amorphous Si3N4 surface terminated with 4.3 NH2 and 4.3 NH groups per nm², band of the antisymmetric N-H stretch of hydrogen-bonded NH2 bonded to Si (one mode per cell), slab model with a cell area of 1.2 nm²; GGA-PBEsol (remark: such values missed their lab check in r2SCAN+rVV10; one small patch, and a learned potential made the glass); harmonic frequency ω 3539 cm-1
(101)-oriented alpha-cristobalite SiO2 with 4.9 Q3 Si-OH surface sites per nm², loss peak (mostly the O-H stretch of OH bonded to Hf and Si) in the infrared difference spectrum (after less before, reacting groups only, field normal to the surface, 20 cm-1 line width) of the step Hf-O-H* + SiH3(NiPr2) → Hf-O-SiH3* + HNiPr2 (earlier: HfCl4 binds at O-H and loses Cl as HCl, then H2O replaces the grafted group's Cl with OH, releasing HCl (three times)), slab model with a cell area of 1.6 nm²; r²SCAN+rVV10 (remark: such values missed their lab check in r2SCAN+rVV10; the product may have lower forms); harmonic frequency ω 3686 cm-1
Si(111), with one CH3 on each top Si atom, band of the symmetric C-H stretch of CH3 bonded to Si (9 modes per cell), 1.2 nm² cell; rev-vdW-DF2; intensity-weighted mean harmonic frequency 2946 cm-1
hydroxylated (-111) face of monoclinic-phase HfO2 with singly coordinated OH at 2.3 nm⁻² and bridging OH at 2.3 nm⁻², band of the O-H stretch of weakly hydrogen-bonded OH bonded to Hf (one mode per cell) at the reacting site before the step (O)2HfCl2* + H2O → (O)2HfCl(OH)* + HCl (earlier: HfCl4 binds at O-H and loses Cl as HCl, then the grafted group loses Cl as HCl to another O-H), slab model with a cell area of 1.3 nm²; rev-vdW-DF2 (remark: such values missed their lab check in r2SCAN+rVV10); harmonic frequency ω 3604 cm-1